Relaxed structures from a DFT study of B substituting for Si at the coincidence interface of tetragonal MoSi2(110) with O-terminated α-quartz SiO2(0001)

They can include metastable forms and reference structures, such as a clean host or a free molecule. Learned potentials proposed many of the starting structures, and made any amorphous part.

A slab (BMo47O84Si128, net moment 1.7 μB), relaxed in r2SCAN with the first 48 atoms held:
260
Lattice="13.5521 0 0 6.7438 11.755 0 0 0 35.76" pbc="T T F"
Si 11.735 5.017 15.068
Si 16.52 6.663 15.313
Si 7.005 3.799 15.428
Si 12.997 10.16 15.391
Si 10.858 0.272 15.528
Si 2.146 1.629 15.549
O 11.549 3.495 15.582
Si 7.978 8.313 15.636
O 16.354 5.294 16.173
O 13.618 8.91 16.209
O 2.365 0.235 16.319
O 11.591 6.006 16.345
O 16.378 7.924 16.29
O 7.434 2.557 16.372
O 6.739 5.064 16.422
O 17.234 10.795 16.534
O 12.468 11.173 16.567
O 11.331 1.356 16.683
O 1.94 2.75 16.739
O 8.478 7.139 16.692
O 7.2 9.367 16.652
Si 11.523 3.014 17.177
Si 16.282 5.297 17.862
Si 13.972 9.064 17.891
Si 16.12 10.508 17.946
Si 11.7 5.409 17.984
Si 7.162 2.565 18.054
Si 7.144 5.148 18.103
Si 9.457 6.569 18.131
Si 7.121 10.484 18.069
Si 11.685 10.558 18.084
Mo 9.457 11.721 18.245
Si 2.705 2.8 18.276
Mo 13.926 4.008 18.313
Mo 7.139 7.89 18.349
Mo 16.287 7.909 18.286
Mo 18.447 11.67 18.331
Mo 7.171 0.005 18.384
Mo 4.936 3.928 18.43
Mo 9.439 3.941 18.351
Si 13.987 6.564 18.393
Mo 11.673 7.933 18.424
Si 9.317 1.348 18.528
Si 4.974 1.372 18.454
Si 4.962 6.47 18.463
Si 9.544 9.224 18.472
Si 18.451 9.164 18.571
Si 13.327 1.708 18.715
O 4.021 2.94 6.504
O 4.987 1.685 6.692
O 5.434 7.735 6.85
O 13.775 0.626 6.862
O 8.923 5.31 6.887
O 11.012 8.503 6.967
O 15.115 11.374 7.112
O 15.071 5.354 7.187
O 7.622 11.168 7.707
Si 4.433 2.478 7.997
O 8.368 6.203 8.112
O 17.594 9.541 8.061
O 11.45 7.613 8.238
O 15.632 4.369 8.331
Si 5.094 8.262 8.331
Si 9.086 4.775 8.404
O 16.235 9.174 8.43
Si 13.544 0.546 8.46
Si 10.578 8.974 8.453
Si 15.376 10.634 8.486
Si 14.6 5.572 8.722
O 5.465 3.341 8.873
O 3.415 1.7 8.965
O 8.16 3.585 8.965
O 9.074 8.891 8.958
O 12.118 0.21 9.079
O 10.515 4.701 9.114
O 6.395 8.835 9.107
O 13.121 5.206 9.181
O 11.344 10.194 9.184
O 4.346 7.207 9.311
O 14.042 10.123 9.266
O 14.307 1.574 9.436
O 16.225 11.607 9.484
O 15.196 6.768 9.618
Si 6.767 3.546 9.798
Si 7.782 8.754 9.907
Si 11.768 5.09 10.047
Si 2.238 1.771 10.06
Si 12.687 10.219 10.107
Si 10.923 0.046 10.152
Si 16.657 7.013 10.31
O 6.631 4.959 10.57
O 7.83 7.364 10.734
O 6.849 2.326 10.848
O 2.296 3.21 10.775
O 11.477 6.482 10.826
O 7.868 10.001 10.945
O 10.852 1.418 10.998
O 12.666 11.581 10.988
O 2.451 0.579 11.141
O 11.971 3.877 11.107
O 3.409 5.646 11.137
O 12.579 8.936 11.088
O 17.999 10.538 11.129
O 16.55 8.272 11.332
Si 7.288 6.073 11.529
Si 6.499 1.087 11.808
Si 2.72 4.361 11.815
Si 12.04 7.619 11.831
Si 11.323 2.637 11.919
Si 8.5 11.105 11.929
Si 17.297 9.469 12.123
O 8.596 5.429 12.244
O 14.88 4.821 12.503
O 7.883 0.679 12.561
O 6.134 6.497 12.577
O 13.293 7.009 12.642
O 10.002 3.184 12.689
O 3.8 3.751 12.841
O 10.805 8.068 12.798
O 7.252 11.658 12.806
O 5.364 1.557 12.876
O 12.452 2.071 12.941
O 9.652 10.467 12.88
O 16.197 10.277 13.007
O 18.445 8.816 13.078
Si 9.337 4.507 13.334
Si 14.187 5.936 13.438
Si 15.329 11.478 13.645
Si 13.248 0.924 13.745
Si 4.569 2.668 13.742
Si 5.539 7.471 13.715
Si 10.365 9.304 13.742
O 10.549 5.351 14.017
O 15.357 6.734 14.197
O 8.23 4.089 14.431
O 13.206 5.149 14.448
O 11.713 9.812 14.478
O 14.146 10.862 14.539
O 12.172 0.048 14.615
O 9.581 0.607 14.607
O 4.424 6.691 14.581
O 6.829 7.838 14.638
O 14.325 1.654 14.709
O 3.458 1.943 14.671
O 5.637 3.469 14.653
O 9.278 8.84 14.869
Mo 1.568 1.971 20.508
Si 8.336 3.289 20.507
Si 12.816 3.394 20.532
Si 6.065 4.567 20.541
Si 10.573 4.591 20.455
Si 15.077 4.616 20.505
Mo 8.317 5.918 20.549
Si 10.586 7.224 20.543
Si 15.121 7.237 20.521
Si 8.28 8.504 20.547
Si 12.827 8.549 20.52
Si 8.318 11.127 20.508
Si 12.834 11.111 20.517
Si 17.316 11.126 20.496
Si 8.297 0.642 20.618
Si 3.796 0.652 20.563
Mo 6.052 1.973 20.628
Mo 10.602 1.96 20.601
Si 3.815 3.317 20.578
Mo 3.802 5.922 20.619
Mo 12.837 5.934 20.568
Si 6.077 7.207 20.586
Si 17.303 8.514 20.623
Mo 6.066 9.821 20.63
Mo 10.552 9.836 20.643
Mo 15.091 9.821 20.623
Si 12.84 0.567 20.681
Si 4.948 1.335 22.82
Si 9.479 1.342 22.805
Si 13.995 1.354 22.829
Si 2.666 2.639 22.81
Si 7.186 2.632 22.83
Si 11.711 2.644 22.842
Mo 4.932 3.942 22.843
Mo 9.456 3.942 22.798
Mo 13.97 3.94 22.805
Si 7.198 5.252 22.794
Si 11.716 5.26 22.785
Si 16.223 5.252 22.83
Si 4.915 6.546 22.816
Si 9.423 6.545 22.763
Si 13.947 6.562 22.77
Mo 11.7 7.868 22.834
Mo 16.218 7.866 22.845
Si 9.438 9.177 22.824
Si 13.962 9.186 22.803
Si 18.491 9.175 22.832
Si 16.2 10.47 22.815
Mo 2.671 0.041 22.854
Mo 7.205 0.029 22.868
Mo 11.727 0.029 22.855
Mo 7.181 7.862 22.854
Si 7.179 10.46 22.878
Si 11.697 10.48 22.857
Si 8.336 3.292 25.038
Si 10.556 4.6 25.015
Si 10.603 7.229 25.039
Si 15.095 7.238 25.008
Si 3.784 0.65 25.096
Si 8.326 0.697 25.136
Si 12.846 0.685 25.081
Mo 1.558 2 25.086
Mo 6.056 1.984 25.104
Mo 10.6 2.026 25.109
Si 3.816 3.293 25.142
Si 6.052 4.589 25.124
Si 15.083 4.597 25.096
Mo 3.784 5.888 25.068
Mo 8.305 5.88 25.064
Mo 12.847 5.914 25.065
Si 6.055 7.193 25.119
Si 8.298 8.469 25.133
Si 12.826 8.529 25.113
Si 17.386 8.533 25.074
Mo 6.047 9.803 25.12
Mo 10.557 9.807 25.098
Mo 15.086 9.839 25.095
Si 8.289 11.106 25.144
Si 17.362 11.142 25.085
Si 12.818 3.303 25.194
Si 12.84 11.143 25.161
B 7.128 5.092 26.934
Si 13.916 1.539 27.233
Mo 9.41 4.035 27.237
Si 11.64 5.206 27.19
Si 9.518 6.598 27.197
Mo 16.292 7.974 27.175
Mo 7.213 0.092 27.342
Mo 11.749 0.108 27.251
Si 4.889 1.184 27.342
Si 7.216 2.771 27.257
Si 4.921 6.554 27.338
Si 14.028 6.69 27.257
Mo 7.195 7.582 27.34
Mo 11.746 7.816 27.3
Si 16.265 10.673 27.266
Mo 9.329 11.705 27.312
Si 9.517 1.446 27.42
Si 2.709 2.466 27.368
Mo 4.949 3.91 27.352
Mo 13.941 4.072 27.361
Si 16.27 5.465 27.368
Si 9.494 9.126 27.383
Si 7.119 10.112 27.421
Si 11.64 10.41 27.387
Si 14.036 9.265 27.461
Mo 11.726 2.687 27.87
Mo 18.249 9.179 28.063
Si 8.039 5.621 28.744
Si 0.363 0.061 29.025
Si 6.05 2.11 29.147
Si 2.646 3.965 29.101
Si 12.779 5.89 29.117
Si 15.853 9.425 29.279
